Simulation summary

[PET-OMat-S (machine-learned potential)] BaSe₂S [P4̄2₁m, No. 113]: enthalpy of formation = -1.0 eV atom⁻¹
[DFT (r2SCAN)] RuPdSi [F4̄3m, No. 216]: enthalpy of formation = -0.5 eV atom⁻¹